Computed values

With rev-vdW-DF2, we obtain for YGe2 [No. 11] an average volume per atom of 21.7 A^3/atom. With PET-MAD-S 1.6 (machine-learned potential), we obtain for AlAg2Sr [No. 166] a Hill-averaged shear modulus G_H of 23.96 GPa, a polycrystalline Young's modulus (Hill) of 61.14 GPa, a C11 of 99.12 GPa, a C12 of 37.21 GPa, a C13 of 22.75 GPa and a C33 of 61.73 GPa. With MACE-MPA-0 (machine-learned potential), we obtain for stannite Ag2ZnSiSe4 [I-42m] an average volume per atom of 25.1 A^3/atom. With hybrid DFT (HSE06), we obtain for Pb3MgSe3Te [No. 160] (keeping the CdPb3Se3Te lattice) a nearest-neighbor distance averaged over all atoms of 2.704 Å and a ⟨d⟩ from the Mg site to its 3 NNs of 2.579 Å. With rev-vdW-DF2, we obtain for Mg2Y6Ga3Si [I4mm] (-2.4% biaxial strain in the (001) plane) an electronic density of states near the Fermi level (within about 0.4 eV) of 0.686 states/eV per atom. Calculations on ZnMgSi [No. 189] with hybrid DFT (HSE06) yield a calculated VBM–CBM gap of 0.00 eV. With DFT-PBEsol, we obtain for NbFeF6 [No. 225] an incompressibility of 86 GPa. Calculations on CdLiRbO2 [No. 12] with DFT-PBEsol yield a lowest optical-branch frequency at the BZ center (negative for an imaginary mode) of 49.02 cm^-1, an orientationally averaged electronic relative permittivity ε_r,∞ of 3.938 and a n_∞ (orientational average) of 1.984. With DD-RSH-CAM, we obtain for AuCaF5 [No. 2] (under biaxial strain of +1% in the (001) plane) a calculated VBM–CBM gap of 8.85 eV. With RS-DDH+SOC, we obtain for In4CdP4Se [No. 160] a calculated VBM–CBM gap of 1.04 eV. With r2SCAN+rVV10, we obtain for AgSn2 [R-3m] an enthalpy of formation of 0.11 eV/atom. Calculations on strontium yttrate (SrY2O4) [No. 227] with PET-MAD-S 1.6+D3(BJ) (machine-learned potential) yield a lowest optical-branch frequency at the BZ center (negative for an imaginary mode) of 101.5 cm^-1, a κ_l,avg (300 K) of 12.49 W/(m K) and a mean κ_lat of the monoisotopic crystal at room temperature of 12.51 W/(m K). In experiments on SrY2O4 (Pnma), the thermal conductivity is 7.6 W/(m K) (polycrystal, 300 K, 98.8% dense, laser flash). Calculations on SnGeSi4 [No. 156] (under 2 GPa pressure) with LAK yield a calculated minimum direct energy gap of 0.840 eV. With GW (G₀W₀@r2SCAN), we obtain for Tl3Na2Br5 [No. 12] a calculated VBM–CBM gap of 4.16 eV. Calculations on Hf2Se4BrCl3 [P1] with PET-OMAD-S+D3(BJ) (machine-learned potential) yield an average volume per atom of 23.4 A^3/atom. With DFT (r2SCAN), we obtain for Cu2Rh [No. 164] a ρ(300 K) of 9.8 μΩ·cm. Calculations on Sc2S2Te [No. 164] with optB88-vdW yield an average volume per atom of 22.9 A^3/atom. With DFT (r2SCAN), we obtain for SnInAg [No. 46] a lattice constant a of 5.730 Å, a cell parameter along the b axis of 6.909 Å, a length of lattice vector c of 6.969 Å, a density of 8.219 g cm⁻³ and a nearest-neighbor distance averaged over all atoms of 2.943 Å. Calculations on AgIrHfSc [No. 216] with MACE-MPA-0 (machine-learned potential) yield a longitudinal sound speed in the polycrystalline material of 4.027 km s⁻¹, a shear sound speed (polycrystalline) of 1.795 km s⁻¹ and a θ_D^el of 228.5 K. With r2SCAN+D3(BJ), we obtain for zirconium(IV) telluride (ZrTe2) [No. 166] an average volume per atom of 31.4 A^3/atom. Calculations on NiRh2ScB [No. 123] (under biaxial strain of +1.5% in the (110) plane) with hybrid DFT (HSE06) yield a calculated VBM–CBM gap of 0.00 eV. Calculations on Mg2Cd2SSe3 [No. 156] with PET-OMAD-S (machine-learned potential) yield an enthalpy of formation of -0.91 eV/atom. Calculations on Sn2TiS5Se [No. 156] with MACE-MPA-0+D3(BJ) (machine-learned potential) yield an enthalpy of formation of -0.77 eV/atom. Calculations on VTi3Ta2C3 [No. 156] with DFT-PBEsol yield a lowest optical-branch frequency at the BZ center (negative for an imaginary mode) of -63.82 cm^-1. With PET-OMat-S (machine-learned potential), we obtain for AgCuV2O4 [P-6m2] (remark: doubtful: it relaxed to a cell whose proportions differ from the given one's by over 8%) a lowest optical-branch frequency at the BZ center (negative for an imaginary mode) of 47.06 cm^-1. Calculations on Sn2PtCdO6 [No. 65] (under 1.5 GPa pressure) with PET-OMat-S (machine-learned potential) yield a lowest optical-branch frequency at the BZ center (negative for an imaginary mode) of 64.60 cm^-1. With hybrid DFT (HSE06), we obtain for HfFe5 [F-43m] (at 7.5 GPa) a magnetic moment of 2.04 Bohr magnetons per atom. With r2SCAN-L, we obtain for ZnCdMg2O4 [No. 8] (remark: doubtful: it includes the strain energy of another functional's geometry) an enthalpy of formation of -2.07 eV/atom. Calculations on ZrAgIn2 [P4/mmm] with DFT-PBEsol yield an average volume per atom of 20.2 A^3/atom. With DFT (r2SCAN), we obtain for Ti3Ir2Pt [P4/mmm] (remark: without LO-TO splitting) a highest optical phonon frequency at Γ of 303 cm^-1. With DFT (r2SCAN), we obtain for LaCaBa2Sb2 [No. 115] (remark: doubtful: the average over energy may be far from the value at the Fermi level itself, and can even change the other way) an electronic density of states near the Fermi level (within about 0.2 eV) of 1.405 states/eV per atom. With hybrid DFT (HSE06), we obtain for Cu3V [No. 221] an electronic density of states near the Fermi level (within about 0.2 eV) of 0.266 states/eV per atom, a spin polarisation near the Fermi level of -24.41 %, a Hill-averaged shear modulus G_H of 45.50 GPa, a polycrystalline Young's modulus (Hill) of 120.4 GPa, a C11 of 152.2 GPa and a C12 of 93.60 GPa.